Ziman's formula (on r2SCAN's electron-phonon coupling, with PBEsol's spin-orbit correction) predicts that Os2NbGa (#225) has a r2SCAN phonon-limited temperature coefficient of resistivity α at room temperature with any correction for spin-orbit coupling of 0.367 % per K. Ziman's formula (on r2SCAN's electron-phonon coupling, with PBEsol's spin-orbit correction) predicts that TaAl2 (#141) (spin-orbit: if heavy) has a r2SCAN phonon-limited temperature coefficient of resistivity α at room temperature with any correction for spin-orbit coupling of 0.373 % per K. Ziman's formula (on r2SCAN's electron-phonon coupling, with PBEsol's spin-orbit correction) predicts that YZrPt6 (#123) has a r2SCAN phonon-limited temperature coefficient of resistivity α at room temperature with any correction for spin-orbit coupling of 0.349 % per K. Ziman's formula (on r2SCAN's electron-phonon coupling, with PBEsol's spin-orbit correction) gives Ti4TaC4 (I4/m) a r2SCAN phonon-limited temperature coefficient of resistivity α at room temperature with any correction for spin-orbit coupling of 0.475 % per K. Ziman's formula (on r2SCAN's electron-phonon coupling, with PBEsol's spin-orbit correction) predicts that Li5Tl2 (#166) has a r2SCAN phonon-limited temperature coefficient of resistivity α at room temperature with any correction for spin-orbit coupling of 0.362 % per K. Ziman's formula (on r2SCAN's electron-phonon coupling, with PBEsol's spin-orbit correction) gives ScPtAl (Pnma) a r2SCAN phonon-limited temperature coefficient of resistivity α at room temperature with any correction for spin-orbit coupling of 0.367 % per K. Ziman's formula (on r2SCAN's electron-phonon coupling, with PBEsol's spin-orbit correction) gives Lu2BC2 (#139) a r2SCAN phonon-limited temperature coefficient of resistivity α at room temperature with any correction for spin-orbit coupling of 0.446 % per K. Ziman's formula (on r2SCAN's electron-phonon coupling, with PBEsol's spin-orbit correction) predicts that ScHf3N (Pmn21) has a r2SCAN phonon-limited temperature coefficient of resistivity α at room temperature with any correction for spin-orbit coupling of 0.374 % per K. Ziman's formula (on r2SCAN's electron-phonon coupling, with PBEsol's spin-orbit correction) predicts that YHfZr2N4 (#160) has a r2SCAN phonon-limited temperature coefficient of resistivity α at room temperature with any correction for spin-orbit coupling of 0.431 % per K. Ziman's formula (on r2SCAN's electron-phonon coupling, with PBEsol's spin-orbit correction) predicts that AcPtAl3 (#107) has a r2SCAN phonon-limited temperature coefficient of resistivity α at room temperature with any correction for spin-orbit coupling of 0.367 % per K. Ziman's formula (on r2SCAN's electron-phonon coupling, with PBEsol's spin-orbit correction) gives LiSn4Se5 (#87) a r2SCAN phonon-limited temperature coefficient of resistivity α at room temperature with any correction for spin-orbit coupling of 0.342 % per K. Ziman's formula (on r2SCAN's electron-phonon coupling, with PBEsol's spin-orbit correction) predicts that Sc4Bi3Se (#65) has a r2SCAN phonon-limited temperature coefficient of resistivity α at room temperature with any correction for spin-orbit coupling of 0.359 % per K. Ziman's formula (on r2SCAN's electron-phonon coupling, with PBEsol's spin-orbit correction) gives PbTi3N2 (#194) a r2SCAN phonon-limited temperature coefficient of resistivity α at room temperature with any correction for spin-orbit coupling of 0.419 % per K. Ziman's formula (on r2SCAN's electron-phonon coupling, with PBEsol's spin-orbit correction) gives MgNi2Sn2 (P-3m1) (spin-orbit: if heavy) a r2SCAN phonon-limited temperature coefficient of resistivity α at room temperature with any correction for spin-orbit coupling of 0.361 % per K. Ziman's formula (on r2SCAN's electron-phonon coupling, with PBEsol's spin-orbit correction) gives La8NiIr5 (#82) a r2SCAN phonon-limited temperature coefficient of resistivity α at room temperature with any correction for spin-orbit coupling of 0.340 % per K. Ziman's formula (on r2SCAN's electron-phonon coupling, with PBEsol's spin-orbit correction) predicts that Y3Sb2Te (#139) has a r2SCAN phonon-limited temperature coefficient of resistivity α at room temperature with any correction for spin-orbit coupling of 0.353 % per K.